Calculations on a complex of B-site C and a missing B atom in h-BN (space group P6$_3$/mmc, #194) (at the measured lattice, charge -2, atom: B with 4 N at 1.54 to 1.62 Å, 1.6 Å from the defect) with r2SCAN ΔSCF (remark: such values missed their lab check, which had only other elements) yield a B 1s XPS chemical shift relative to the defect-free host of -1.81 eV, a B 1s initial-state CLS vs. defect-free bulk of -1.76 eV and a final-state term of the B 1s CLS (referenced to the defect-free bulk) of -0.05 eV.